formula, symmetry, case, functional, remark, result
SrSeO3, P21/m, interstitial Li, r²SCAN with HSE06 band edges, further charges may be stable, (1+/0) CTL above the VBM 3.96 eV; (1+/0) CTL below the CBM 1.19 eV
RbNa2BO3, Pmmn, "N on O's site, site 4f at 0.54 0.25 0.66", HSE06, further charges may be stable, (0/1-) CTL above the VBM 3.12 eV; (0/1-) CTL below the CBM 1.73 eV
YSc3O6, P2_1/m, "Mg atom occupying a Sc lattice site, Wyckoff position 2e at (0.45, 0.25, 0.33)", r²SCAN with HSE06 band edges, -, (0/1-) CTL above the VBM 0.63 eV; (0/1-) CTL below the CBM 3.64 eV
CsPrS2, R-3m, F atom occupying a S lattice site, r²SCAN+rVV10 with HSE06 band edges, further charges may be stable; 4f levels left out, (1+/0) CTL above the VBM 2.96 eV; (1+/0) CTL below the CBM 0.04 eV
Tl2HfSe3, P2_1/m, "Tl vacancy, Wyckoff position 2e at (0.06, 0.25, 0.16)", HSE06, -, (0/1-) CTL above the VBM 0.00 eV; (0/1-) CTL below the CBM 1.02 eV
BaSi2O5, C2/c, "Cr on Si's site, site 8f at 0.07 0.11 0.77", HSE06, -, (1-/2-) CTL above the VBM 5.79 eV; (1-/2-) CTL below the CBM 0.79 eV
Pb5ZrTi4O15, Cmm2, Zr vacancy, HSE06, -, (3+/2+) CTL above the VBM 0.28 eV; (3+/2+) CTL below the CBM 2.93 eV; (2+/0) CTL above the VBM 0.39 eV; (2+/0) CTL below the CBM 2.82 eV; (0/4-) CTL above the VBM 0.66 eV; (0/4-) CTL below the CBM 2.55 eV
YCuTe2, P3m1, "Te vacancy, Wyckoff site 1b, x = 1/3, y = 2/3, z = 0.75", r²SCAN+rVV10 with HSE06 band edges, further charges may be stable, (2+/0) CTL above the VBM 0.22 eV; (2+/0) CTL below the CBM 0.91 eV
BaSrZn2O2Se2, P3m1, "F atom occupying a Se lattice site, at (0, 0, 0.7), Wyckoff 1a", r²SCAN with HSE06 band edges, further charges may be stable, (1+/1-) CTL above the VBM 2.40 eV; (1+/1-) CTL below the CBM 0.73 eV
Cu2TiSe3, C2/m, Al on Ti's site, r²SCAN with HSE06 band edges, -, (0/1-) CTL above the VBM 0.11 eV; (0/1-) CTL below the CBM 0.73 eV
Ca3BN3, P4/mmm, "Ca vacancy, site multiplicity 2, Wyckoff letter h, frac. coords 0.5 0.5 0.28", HSE06, -, (0/1-) CTL above the VBM 0.05 eV; (0/1-) CTL below the CBM 1.28 eV; (1-/2-) CTL above the VBM 0.20 eV; (1-/2-) CTL below the CBM 1.13 eV
SrCaO2, I4_1/amd, Li atom occupying a Ca lattice site, r²SCAN with HSE06 band edges, -, (0/1-) CTL above the VBM 0.86 eV; (0/1-) CTL below the CBM 4.15 eV
chalcopyrite InAlAs2, I-42d, As on In's site, HSE06, -, (2+/1+) CTL above the VBM 0.43 eV; (2+/1+) CTL below the CBM 1.21 eV; (1+/0) CTL above the VBM 0.83 eV; (1+/0) CTL below the CBM 0.81 eV
CuGaTeS, Cc, F atom occupying a Te lattice site, HSE06, -, (1+/1-) CTL above the VBM 1.00 eV; (1+/1-) CTL below the CBM 0.63 eV
orthorhombic Sr2Si, -, Si self-interstitial, HSE06, -, (2+/1+) CTL above the VBM 0.24 eV; (2+/1+) CTL below the CBM 0.58 eV; (1-/2-) CTL above the VBM 0.78 eV; (1-/2-) CTL below the CBM 0.04 eV
hexagonal La2O3, P-3m1, pair made of a Si atom occupying a La lattice site and a Zr atom occupying a La lattice site, HSE06, the host may rearrange around Si_La–Zr_La(+3), (3+/2+) CTL above the VBM 0.46 eV; (3+/2+) CTL below the CBM 4.85 eV